First-principles data

β-Si3N4(0001) with 6.0 Cl and 6.0 NH per nm², surface Si atom (bonded to 3 N and Cl; 1.8 Å below the surface's top heavy atom; one of 9 alike) | HSE06 ΔSCF on r2SCAN+rVV10 geometries (remark: its lab check passed, but had no case like this) | Si 2p3/2 BE (vs. E$_{vac}$, one-point calibration to experiment) 107.39 eV | Si 2p3/2 chemical shift referenced to the substrate's own Si 2p3/2 line 0.45 eV
a-SiO$_2$ with CH$_3$ bonded to surface Si at 4.1 groups/nm² | PBEsol ΔSCF on r2SCAN+rVV10 geometries (remark: its lab check passed, but had no case like this; one small patch, and a learned potential made the glass) | vacuum-referenced Si 2p3/2 XPS binding energy of the interior component at a depth of roughly 5 Å (calibrated to a single measured peak) 107.83 eV | vacuum-referenced O 1s XPS binding energy of the interior component at a depth of roughly 5 Å (calibrated to a single measured peak) 537.31 eV
clean (110)-oriented NiAl surface, Si atom (bonded to H and N, and to 2 Ni of the surface) of intact adsorbed SiH3(NMe2), θ = 1.08 nm⁻² | PBEsol ΔSCF on r2SCAN+rVV10 geometries (remark: its lab check passed, but had no case like this) | binding energy of the Si 2p3/2 photoemission line (zero at the Fermi level, calibrated using one measured line) 100.69 eV
Si-terminated bare CoSi$_2$(111) surface (outermost trilayer Si-Co-Si), surface Si atom (bonded to 3 Co and 2 Si, and to C of the adsorbate; level with the adsorbate-free surface's top heavy atom) beside intact adsorbed hexafluoroacetylacetone (enol), θ = 0.91 nm⁻² | RPBE ΔSCF on r2SCAN+rVV10 geometries (remark: its lab check passed, but had no case like this) | binding energy of the Si 2p3/2 photoemission line (zero at the Fermi level, calibrated using one measured line) 99.39 eV | Si 2p3/2 chemical shift referenced to the substrate's own Si 2p3/2 line -0.11 eV
bare Si(100) p(2×2) surface with tilted dimers, Si atom (in H2ISi; bonded to 2 H and I, and to Si of the surface) of reacted SiH2I2 (split into H2ISi (on Si) and I (on Si)), θ = 0.85 nm⁻² | PBEsol ΔSCF on r2SCAN+rVV10 geometries (remark: its lab check passed, but had no case like this; other products may be lower; less sure, as electrons probably drifted into a level that the hole pulls down) | Si 2p3/2 core-electron binding energy (CEBE) from the adsorbate-free substrate's vacuum level on a scale anchored to one measured line 105.94 eV | Si 2p3/2 chemical shift referenced to the substrate's own Si 2p3/2 line 1.60 eV
clean α-Al$_2$O$_3$(0001), Si atom (bonded to N and 3 C) of intact adsorbed SiMe3(NMe2), θ = 0.73 nm⁻² | r2SCAN ΔSCF on r2SCAN+rVV10 geometries (remark: its lab check passed, but had no case like this) | Si 2p3/2 core-electron binding energy (CEBE) from the adsorbate-free substrate's vacuum level on a scale anchored to one measured line 106.20 eV
bare, unpassivated ($\bar{1}$11) surface of the monoclinic polymorph of HfO$_2$, Si atom (in C4H12NSi; bonded to 2 H and N, and to O of the surface) of reacted SiH2(NHtBu)2 (split into C4H12NSi (on Hf and O) and C4H10N (on Hf)), θ = 0.76 nm⁻² | PBEsol ΔSCF on r2SCAN+rVV10 geometries (remark: its lab check passed, but had no case like this; other products may be lower) | Si 2p3/2 core-electron binding energy (CEBE) from the adsorbate-free substrate's vacuum level on a scale anchored to one measured line 107.04 eV
0.25 ML O(hcp)/Ru(0001)-(2×2), Si atom (bonded to 4 Cl) of intact adsorbed SiCl4, θ = 0.99 nm⁻² | PBEsol ΔSCF on r2SCAN+rVV10 geometries (remark: its lab check passed, but had no case like this; at best metastable, as a reacted form is lower) | binding energy of the Si 2p3/2 photoemission line (zero at the Fermi level, calibrated using one measured line) 103.09 eV
bare NiSi (010) substrate (Pnma axes, b < a, c), Si atom (in CH3Cl2Si; bonded to C and 2 Cl, and to Si of the surface) of reacted SiMeCl3 (split into CH3Cl2Si (on Ni and Si) and Cl (on Si)), θ = 0.89 nm⁻² | PBEsol ΔSCF on r2SCAN+rVV10 geometries (remark: its lab check passed, but had no case like this; the thin slab distorts; the surface is metastable, as it has a lower form; other products may be lower) | binding energy of the Si 2p3/2 photoemission line (zero at the Fermi level, calibrated using one measured line) 101.32 eV | Si 2p3/2 chemical shift referenced to the substrate's own Si 2p3/2 line 1.55 eV
ZrO$_2$($\bar{1}$11) (monoclinic, hydroxylated, bridging OH at 4.5 nm⁻²), Si atom (bonded to N and 3 C; one of 2 alike) of intact adsorbed SiMe3(NHSiMe3), θ = 0.75 nm⁻² | PBEsol ΔSCF on r2SCAN+rVV10 geometries (remark: its lab check passed, but had no case like this; a bond of the surface opens) | Si 2p3/2 core-electron binding energy (CEBE) from the adsorbate-free substrate's vacuum level on a scale anchored to one measured line 105.57 eV
bare Mo(110), Si atom (in SiH; bonded to H, and to 4 Mo of the surface) of reacted SiH2 (split into SiH (on Mo) and H (on Mo)), coverage 0.89 per nm² | RPBE ΔSCF on r2SCAN+rVV10 geometries (remark: its lab check passed, but had no case like this; other products may be lower) | binding energy of the Si 2p3/2 photoemission line (zero at the Fermi level, calibrated using one measured line) 98.74 eV
clean surface of InGaZnO$_4$ in the amorphous phase, Si atom (bonded to 2 H and N, and to O of the surface) of intact adsorbed SiH3(NiPr2), θ = 0.86 nm⁻² | HSE06 ΔSCF on r2SCAN+rVV10 geometries (remark: its lab check passed, but had no case like this; one small patch, and a learned potential made the glass; partly dissociated, with a bond stretched by over 18%; at best metastable, as a reacted form is lower; a bond of the surface opens) | Si 2p3/2 core-electron binding energy (CEBE) from the adsorbate-free substrate's vacuum level on a scale anchored to one measured line 107.38 eV
Si$_{0.5}$Ge$_{0.5}$(100)-(2×1) slab whose dimer atoms each carry one H, surface Si atom (bonded to H, Si and Ge, and to O of the adsorbate; level with the adsorbate-free surface's top heavy atom) beside reacted SOCl2 (split into ClOS (on Si) and Cl (on Ge)), θ = 0.82 nm⁻² | r2SCAN ΔSCF on r2SCAN+rVV10 geometries (remark: its lab check passed, but had no case like this; one random arrangement of the alloy; other products may be lower) | Si 2p3/2 core-electron binding energy (CEBE) from the adsorbate-free substrate's vacuum level on a scale anchored to one measured line 104.95 eV | Si 2p3/2 chemical shift referenced to the substrate's own Si 2p3/2 line 0.99 eV | initial-state contribution to the Si 2p3/2 core-level shift relative to the substrate peak 0.43 eV | final-state (screening) contribution to the Si 2p3/2 binding energy shift from the substrate line 0.56 eV
pristine Ir(111), Si atom (bonded to 4 Cl, and to Ir of the surface) of intact adsorbed SiCl4, θ = 0.98 nm⁻² | RPBE ΔSCF on r2SCAN+rVV10 geometries (remark: its lab check passed, but had no case like this; at best metastable, as a reacted form is lower) | binding energy of the Si 2p3/2 photoemission line (zero at the Fermi level, calibrated using one measured line) 101.40 eV
clean (10$\bar{1}$0)-oriented AlN surface, Si atom (in C2H7Si; bonded to H and 2 C, and to N of the surface) of reacted SiHMe3 (split into C2H7Si (on Al and N) and CH3 (on Al)), θ = 1.08 nm⁻² | HSE06 ΔSCF on r2SCAN+rVV10 geometries (remark: its lab check passed, but had no case like this; other products may be lower) | Si 2p3/2 core-electron binding energy (CEBE) from the adsorbate-free substrate's vacuum level on a scale anchored to one measured line 106.17 eV
bare Cu(111), Si atom (bonded to 2 H and 2 Cl, and to 2 Cu of the surface) of intact adsorbed SiH2Cl2, coverage 1.14 per nm² | PBEsol ΔSCF on r2SCAN+rVV10 geometries (remark: its lab check passed, but had no case like this) | binding energy of the Si 2p3/2 photoemission line (zero at the Fermi level, calibrated using one measured line) 101.34 eV